Crystal, Symmetry, Case, Theory, Remark, Result
RuxCo1−xSi (x = 0.25), #198, random mixed crystal, DFT-r2SCAN, -, average magnitude of the local Co spin moment (atomic spheres) 0.47 Bohr magnetons; average magnitude of the local Ru spin moment (atomic spheres) 0.13 Bohr magnetons
NbFexRh1−xP (x = 0.25), #62, random mixed crystal, DFT-r2SCAN, -, average magnitude of the local Fe spin moment (atomic spheres) 1.56 Bohr magnetons
RuxCo1−xSi (x = 0.5), #198, random mixed crystal, DFT-r2SCAN, -, average magnitude of the local Ru spin moment (atomic spheres) 0.13 Bohr magnetons; average magnitude of the local Co spin moment (atomic spheres) 0.85 Bohr magnetons
ZnxCu1−xWO4 (x = 0.5), #13, random mixed crystal, DFT-r2SCAN, "The cell didn't keep the structure that is given, since it was strained by 5%, so its values are those of a distorted form", average magnitude of the local Cu spin moment (atomic spheres) 0.69 Bohr magnetons